* La₅Y₃S₈ in #166: HSE06 (remark: doubtful: it includes the strain energy of another functional's geometry) heat of formation -2.29 eV/atom
* Cs₂PaF₇ in #15: r2SCAN+SOC (remark: doubtful: it includes the strain energy of another functional's geometry) heat of formation -3.78 eV/atom
* Hf₂Zr₂N₃ in #12: PET-MAD-S 1.6 (machine-learned potential) heat of formation -1.74 eV/atom
* CaScTiPt2 in I-4m2: PBEsol heat of formation -0.85 eV/atom
* InGa2AlP3N in Cm: r²SCAN heat of formation -0.42 eV/atom
* Rh2Si in Pnma: LDA (remark: doubtful: it includes the strain energy of another functional's geometry) heat of formation -0.75 eV/atom
* HfZrMo₂Si₂ in #31: SevenNet-l3i5 (machine-learned potential) heat of formation -0.74 eV/atom
* KNa₂Ga₃Te₆ in #12: PET-MAD-S 1.6 (machine-learned potential) heat of formation -0.58 eV/atom
* Ca₂AgInSe₄ in #121: HSE06 heat of formation -1.23 eV/atom
* Sn4HfZr3S12 in Pm: PBEsol heat of formation -1.17 eV/atom
* AgAuSn₂Sb₂ in #29: r²SCAN (remark: doubtful: it includes the strain energy of another functional's geometry) heat of formation 0.02 eV/atom
* TiCu₈ in #139: PET-OMAD-S (machine-learned potential) heat of formation 0.00 eV/atom
* Rb₅CuSb₂ in #166: TPSS (remark: doubtful: it includes the strain energy of another functional's geometry) heat of formation -0.33 eV/atom
* In₇P₆As in #8: PET-OMat-S (machine-learned potential) heat of formation -0.23 eV/atom
* WPd7Pt in Imm2: mBEEF (remark: doubtful: it includes the strain energy of another functional's geometry) heat of formation -0.14 eV/atom
* Sc₂Co₃Cu₂Au₂ in #42: r²SCAN heat of formation -0.38 eV/atom